DFT results

Crystal  Case  Theory  Remark  Result
clean m-HfO2(-111)  surface Hf atom (bonded to 5 O, and to 2 F of the adsorbate; 0.4 Å below the adsorbate-free surface's top heavy atom) beside reacted XeF2 (split into Xe (on Hf) and 2 × F (on Hf)), coverage 0.76 × 10¹⁴ cm⁻²  r²SCAN+rVV10  other products may be lower  shortest bond length Hf-O 1.99 Å; longest bond length Hf-O 2.51 Å; shortest bond length Hf-F (to the adsorbate) 1.90 Å; longest bond length Hf-F (to the adsorbate) 2.37 Å
(101)-oriented α-cristobalite SiO2 with a single-silanol surface concentration of 4.9 × 10¹⁴ cm⁻²  Hf atom (in H3HfO3; bonded to 3 O, and to 2 O of the surface) of the adsorbed product of the step O-HfCl(OH)2* + H2O → O-Hf(OH)3* + HCl (earlier: HfCl4 binds at O-H and loses Cl as HCl, then H2O replaces the grafted group's Cl with OH, releasing HCl (twice)), coverage 0.61 × 10¹⁴ cm⁻²  r²SCAN+rVV10  the product may have lower forms  shortest bond length Hf-O 1.91 Å; longest bond length Hf-O 2.03 Å; shortest bond length Hf-O (to the surface) 1.94 Å; longest bond length Hf-O (to the surface) 2.36 Å; height above the adsorbate-free surface's top heavy atom 1.2 Å